gaseous Hf(NMe2)3(OEt), name: tris(dimethylamido)(ethoxo)hafnium | binary-encounter-Bethe (BEB) theory on Hartree-Fock orbitals with an ωB97M-V threshold (remark: not checked against measurements; Hartree-Fock's electronic state may differ from DFT's) | total ionization cross section at an incident electron energy of 8 eV 0.0594 Å² | total ionization cross section at an incident electron energy of 10 eV 0.717 Å² | total ionization cross section at an incident electron energy of 12 eV 1.76 Å² | total ionization cross section at an incident electron energy of 15 eV 4.44 Å² | total ionization cross section at an incident electron energy of 20 eV 11.4 Å² | total ionization cross section at an incident electron energy of 30 eV 22.2 Å²
H interstitial inside the layer of free-standing monolayer 2H-WSe2 | rev-vdW-DF2 (remark: not checked against measurements) | E_f(q = 0), H2 gas reference 1.37 eV
clean W(110) surface, bis(ethylcyclopentadienyl)ruthenium adsorbed on a full inhibitor layer of butanethiol (bound by BuSH → C4H9* + S* + ½ H2; 2.7 per nm²), at a gas pressure of 10 Pa, in a 1.48 nm² simulation cell | transition-state theory on optB88-vdW//r2SCAN+rVV10 (remark: not checked against measurements; with estimated vibrations) | log10 θ_mol,eq (fractional, non-reactive) at 250 °C -4.4
amorphous indium gallium zinc oxide (In:Ga:Zn = 3:1:1 in atomic ratio) with interstitial hydrogen | DFT (r2SCAN) (remark: a learned potential made the glass; not checked against measurements; the RPA puts such levels lower in energy; some of its traps are shallow in r2SCAN, and may ionise in a larger cell) | inter-sample standard deviation of the +1/-1 thermodynamic charge transition level, between the lowest-energy sites of each charge state 0.13 eV
tetragonal (P42/nmc) ZrO2 with Al on 6.25% of the cation sites and Ta on 6.25% of the cation sites, stress-free, one quasi-random Zr28Al2Ta2O64 cell | r2SCAN+rVV10 (remark: not checked against measurements; the tetragonal cell is distorted, and is tetragonal only on average; the cell is held, and may deform if free) | one third of the trace of the optical dielectric tensor 4.99
monoclinic IGZO (P2/m), Zn_Ga, Ga and Zn ordered in rows, charge 0, spin 1/2, about Cs symmetry, nucleus: O with 1 Zn at 2.00 Å and 3 In at 2.16 to 2.17 Å, 2.89 Å from the atom with the most spin, mean of 2 alike | PBEsol on HSE06 geometries (remark: the sign means little, as η is near 1) | ¹⁷O quadrupole coupling constant -0.81 MHz
8-formula-unit anatase TiO2 supercell with 3 Sn substituted for Ti, single quasirandom supercell with P2 symmetry at zero stress, a ≤ b along the ideal anatase axes | DFT (LDA) (remark: the same calculation in r2SCAN+rVV10 missed its lab check) | soft-mode wavenumber along a 123 1/cm | soft-mode frequency ω_s in the b direction 123 1/cm | soft-mode frequency ω_s in the c direction 308 1/cm | relative contribution of the soft mode to the lattice dielectric constant along a 0.19 | Δε_soft/ε_ion along b 0.19 | soft-mode dielectric strength normalised to the sum over all polar phonons (E ∥ c) 0.28
gaseous RuO4, name: ruthenium tetroxide | ωB97M-V//ωB97X-D3(BJ) (remark: spin-contaminated) | weight of O-centered 2p orbitals in the vertical-ionization hole orbital 99 % | root-mean-square orbital radius r_rms of the electron removed by vertical ionization 1.6 Å
(2×2)-O_fcc/Ir(111) at θ_O = 0.25, surface Ir atom (bonded to H and 9 Ir; 1.2 Å below the adsorbate-free surface's top heavy atom) beside intact adsorbed SiH(NMe2)3, coverage 0.98 × 10¹⁴ cm⁻² | RPBE ΔSCF on r2SCAN+rVV10 geometries (remark: its lab check passed, but had no case like this; at best metastable, as a reacted form is lower) | iridium 4f7/2 electron binding energy below the Fermi level after calibration against a single experimental peak 60.39 eV | Ir 4f7/2 BE shift from the substrate signal -0.41 eV
(10-14) NiCl2, reaction Ni(CNCH3)* + 2 Cl* → Ni vacancy + NiCl2(CNCH3)(g) at a top Ni atom (originally bonded to 5 Cl), 1.44 nm^2 surface supercell | HSE06-D3(BJ)//r2SCAN+rVV10 (remark: not checked against measurements; another spin state is close in energy) | etch product desorption energy 3.11 eV
clean α-Al2O3(0001), Cl atom (in Cl4Nb; bonded to Nb, and to Al of the surface; one of 2 alike) of reacted NbCl5 (split into Cl4Nb (on Al and O) and Cl (on Al)), coverage 0.73 × 10¹⁴ cm⁻² | r2SCAN ΔSCF on r2SCAN+rVV10 geometries (remark: not checked against measurements; other products may be lower) | Cl 2p3/2 binding energy shift relative to the average over inequivalent Cl atoms bonded to Nb in gas-phase NbCl5 -1.34 eV | initial-state part of the Cl 2p3/2 shift (relative to Cl bonded to Nb in gaseous NbCl5, the mean over its unlike such atoms) -0.82 eV | final-state (screening) part of the Cl 2p3/2 shift (relative to Cl bonded to Nb in gaseous NbCl5, the mean over its unlike such atoms) -0.52 eV
cubic gallium arsenide (F-43m), slip by 1/6[11-2] on (111), glide-set plane, stretched 3% along the slip-plane normal, with the work term of that constant normal stress included in the energy | DFT (r2SCAN) | Burgers vector magnitude of the slip 2.314 Å
single Ru adatom on Mo(110) with 0.25 ML Ni substituted into the top layer | r2SCAN+rVV10 (remark: not checked against measurements; the added element's arrangement is assumed) | activation barrier for atomic exchange between the adatom and the surface layer 1.041 eV
borophosphosilicate glass with three B and two P to 14 Si (modelled as Si28B6P4O75), reaction P-O + H2O → P-OH + H-O of one molecule with one P-O bond, at one 1.56 Å bond picked as typical, with the attacked P bonded to 4 O, and the leaving O to 1 P and 1 Si at an angle of 147° to the bond, with the molecule beside it, before it reacts | r2SCAN+rVV10 (remark: the glass is a bond-switching model; other bonds change too) | separation between the P under attack and the departing O 1.55 Å | d(P–O) between the attacked atom and the O from the molecule 3.34 Å | separation between the incoming molecule's O and the transferred H 1.04 Å | distance between the leaving-group oxygen and the transferring hydrogen 2.80 Å
(100)-(2×1) Si0.5Ge0.5 with a single H on each dimer atom, after trading 4.9 H per nm² for I, 1.23 nm^2 surface supercell | r2SCAN+rVV10 (remark: from a provisional projection; one random arrangement of the alloy) | mean ICOHP of the intact back bonds to Ge, Si before the modification (surface Ge bonded to 1 I of the added atoms) -5.16 eV | mean ICOHP of the intact back bonds to Ge, Si after the modification (surface Ge bonded to 1 I of the added atoms) -5.06 eV
glassy AlN, one Ar atom, at the bottleneck of one simulation cell, within a ring of 5 Al and 5 N, centered 1.68 Å from the nearest atom of the unperturbed glass, shortest contact Ar···N 2.36 Å | transition-state theory on r2SCAN+rVV10 (remark: not checked against measurements; a learned potential made the glass; bonds of the glass change; a lower path may be missing; uncertain by an order of magnitude or more; a real film may be far more permeable) | common logarithm of that cell's permeation coefficient in mol/(m s Pa) for a dilute gas at 25 °C -141.2 | common logarithm of that cell's permeation coefficient in mol/(m s Pa) for a dilute gas at 200 °C -94.4 | common logarithm of that cell's permeation coefficient in mol/(m s Pa) for a dilute gas at 400 °C -70.6
HfN (Fm-3m), H trapped at a vacancy of N, H next to 6 Hf, including the vacancy's formation, H taken from H2 gas, removed N referred to the pure element | DFT (r2SCAN) (remark: not checked against measurements) | heat of solution without zero-point correction 3.06 eV | ZPE-corrected solution energy 3.06 eV
orthorhombic magnesium plumbide (Pnma), geometry optimized at the r²SCAN level, axis convention b < a < c | LAK + Boltzmann transport with a constant mean free path (remark: the same calculation in r2SCAN missed its lab check; a component's sign depends on the scattering that is assumed) | weak-field ordinary Hall coefficient at 295 K with the magnetic field along the a axis -0.005 ×10⁻¹⁰ m³/C | ordinary low-field Hall coefficient R_H for B ∥ b at 295 K (negative for electrons) -11.1 ×10⁻¹⁰ m³/C | ordinary weak-field Hall coefficient at 295 K with the field along the c axis (negative for electron-like carriers) -1.00 ×10⁻¹⁰ m³/C | orientationally averaged weak-field ordinary Hall coefficient at 295 K -4.04 ×10⁻¹⁰ m³/C
gas-phase dissociative ionization e⁻ + SiMe(NH2)3 → SiMe(NH2)2⁺ + NH2 + 2 e⁻ | CCSD(T)//ωB97X-D3(BJ) (remark: not checked against measurements) | E_th (thermochemical, 0 K) 10.22 eV
the gas-phase dissociation ReH3 → ReH2 + H | ωB97M-V//ωB97X-D3(BJ) (remark: not checked against measurements; a ground state's spin is unsure) | bond strength (BDE, 0 K) 2.66 eV
V + Ir system (two neutral atoms in free space), energies in the center-of-mass system, classical scattering by the repulsive branch of the lowest state identified | scalar-relativistic LDA (remark: not checked against measurements) | σ_m at 100 eV 3.91 Å² | σ_m at 300 eV 2.62 Å² | σ_m at 1000 eV 1.53 Å² | σ_m at 3000 eV 0.836 Å²
SrTiO3 in its perovskite form, monoclinic Cc structure, (111) film constrained to the SrNbO3 lattice | DD-PBE0 on r2SCAN+rVV10 geometries (remark: not checked against measurements) | calculated band gap 3.76 eV
clean Ru(0001) surface, surface Ru atom (bonded to 9 Ru, and to O of the adsorbate; level with the adsorbate-free surface's top heavy atom; one of 2 alike) beside the adsorbed product of the step OMe* → H2C=O* + H* (earlier: OMe is adsorbed alone), coverage 0.99 × 10¹⁴ cm⁻² | r2SCAN on r2SCAN+rVV10 geometries (remark: the product may have lower forms) | Bader charge on Ru in the ground state 0.16 e | atoms-in-molecules (AIM) charge on Ru with the core vacancy present and its charge counted -0.13 e
a 4-layer stack of BN in Ab Bc Ab Ba stacking, sites lettered from the bottom, anions in capitals | optB86b-vdW (remark: not checked against measurements) | van der Waals gap between the facing atomic planes of layers 1 and 2 from the bottom 3.258 Å | van der Waals gap between the facing atomic planes of layers 2 and 3 from the bottom 3.247 Å | van der Waals gap between the facing atomic planes of layers 3 and 4 from the bottom 3.271 Å